We ran DFT-PBEsol on the (11-20) surface plane of Ta4C2N [R-3m, rhombohedral] (4.7 Å thick film) and found that its surface energy is 3.32 J/m2. We ran DFT-HSE06 on the (100) surface of La4Sn2O [I4/mmm] (12.1 Å film) (remark: doubtful: it includes the strain energy of another functional's geometry) and found that its surface energy is 0.87 J/m2. We ran PET-OMat-S (machine-learned potential) on the (100) surface plane of CrCa2N3 [P-1, triclinic] (4.7 Å thick film) and found that its surface energy is 0.86 J/m2. We ran DFT-PBEsol on the (11-20) surface of VNbCSn [P-6m2] (4.7 Å film) and found that its surface energy is 2.22 J/m2.